1. MgCd$_7$Te$_8$ (F$\bar{4}$3m), bands: hse06, direction: fastest, kelvin: 300, field: 100, length: 50: ensemble Monte Carlo (on r2SCAN's valleys corrected by HSE06) average electron velocity over the first 50 nm at 100 kV/cm 3.95 10⁷ cm/s, MC-simulated electron mobility μ$_n$ along the applied field 1100 cm²/(V s)